revPBE0 run on CuFeAg2P2O8 (space group P-4, no. 81), -1.5% uniaxial strain parallel to [001] (remark: doubtful: it relaxed to a cell whose proportions differ from the given one's by over 8%) finished: average volume per atom = 14 Å3/atom